Calculated properties

Calculations on W2TiMoTe8 [P3m1] with r²SCAN+rVV10 yield an enthalpy of formation of -0.29 eV atom⁻¹.

Calculations on Ca3YPt4Cd2 [C2] with r2SCAN meta-GGA yield an enthalpy of formation of -0.94 eV atom⁻¹.

Calculations on LiMgP [R-3m] with PET-OMAD-S+D3(BJ) (machine-learned potential) yield an enthalpy of formation of -0.77 eV atom⁻¹.

Calculations on Fr2CsBiH2F4 [I4/mmm] with DFT (PBEsol) yield an enthalpy of formation of -1.68 eV atom⁻¹.

With PET-OMat-S (machine-learned potential), we obtain for Al7PAs5Sb [R3m] an enthalpy of formation of -0.43 eV atom⁻¹.

Calculations on ordered Ge2.5Si0.5N4 [R-3m] with PET-MAD-S 1.6 (machine-learned potential) yield an enthalpy of formation of -0.25 eV atom⁻¹.

Calculations on Cd2Zn2SeS3 [C2] with DFT (PBEsol) yield an enthalpy of formation of -0.70 eV atom⁻¹.

Calculations on TiVMoPt [F-43m] with r2SCAN meta-GGA yield an enthalpy of formation of -0.48 eV atom⁻¹.

With DFT (PBEsol), we obtain for VMo2NbC4 [Cmmm] an enthalpy of formation of -0.25 eV atom⁻¹.

Calculations on Na2Ta2SeS3 [P3m1] with SCAN+rVV10 yield an enthalpy of formation of -1.29 eV atom⁻¹.

Calculations on LaAuOSe [P4/nmm] with r2SCAN meta-GGA yield an enthalpy of formation of -2.06 eV atom⁻¹.

With PET-OMat-S (machine-learned potential), we obtain for Ba4MgZn3Ge4 [I-42m] an enthalpy of formation of -0.47 eV atom⁻¹.

With SOGGA, we obtain for CuAgCdGeS2Te2 [P1] an enthalpy of formation of -0.21 eV atom⁻¹.

With HSE06 hybrid DFT, we obtain for ZrSnSe2Te2 [P2/m] (remark: doubtful: it includes the strain energy of another functional's geometry) an enthalpy of formation of -0.74 eV atom⁻¹.

Calculations on PdCuZn2 [Fm-3m] with AM05 yield an enthalpy of formation of -0.32 eV atom⁻¹.

Calculations on TaWV2P4 [Fmm2] with HSE06 hybrid DFT yield an enthalpy of formation of -0.87 eV atom⁻¹.